| crystal | space group | functional | remark | result |
|---|---|---|---|---|
| Al31MnO47F | P1 | DFT (r2SCAN) | - | energy above competing phases 119 meV/atom |
| OsC2O2I2 | Pbca | r2SCAN+rVV10 | - | energy above competing phases 8 meV/atom |
| TaNb38O40 | P1 | DFT (r2SCAN) | - | energy above competing phases 23 meV/atom; states at Fermi level 0.34 per eV per atom |
| AlAuMnO4 | P2/c | r2SCAN+U | with spin-orbit coupling | energy above competing phases 59 meV/atom |
| Ga2Ni4Ge5 | R-3m | DFT (r2SCAN) | - | energy above competing phases 81 meV/atom; cohesive energy 4.13 eV/atom; states at Fermi level 0.36 per eV per atom |
| Hg23Mg7LiBS32 | Cm | HSEsol | - | energy above competing phases 35 meV/atom |
| Zr16Li31N31 | Cm | DFT (r2SCAN) | - | energy above competing phases 37 meV/atom; cohesive energy 4.97 eV/atom |
| ScCu14Al | Pmm2 | DFT (r2SCAN) | - | energy above competing phases 36 meV/atom; states at Fermi level 0.30 per eV per atom |
| Zr2N2Te | I4/mmm | r2SCAN+rVV10 | - | energy above competing phases 76 meV/atom |
| Cd18Zr36N19 | Amm2 | DFT (r2SCAN) | - | energy above competing phases 24 meV/atom; states at Fermi level 0.44 per eV per atom |
| Bi3Sb5O12 | I-43m | r2SCAN+rVV10 | with spin-orbit coupling | energy above competing phases 61 meV/atom |
| ZnZr5ScSb | C2 | r2SCAN+rVV10 | - | energy above competing phases 79 meV/atom; states at Fermi level 1.01 per eV per atom |
| BiLi7S2 | Pnma | r2SCAN+rVV10 | - | energy above competing phases 19 meV/atom |
| CuSr6Ba23O30 | P1 | PBE0 | - | energy above competing phases 35 meV/atom |
| HfCd2PbO6 | P2_1/c | DFT (r2SCAN) | - | energy above competing phases 41 meV/atom |
| Zr36Cd15In3N19 | P3m1 | DFT (r2SCAN) | - | energy above competing phases 40 meV/atom; states at Fermi level 0.38 per eV per atom |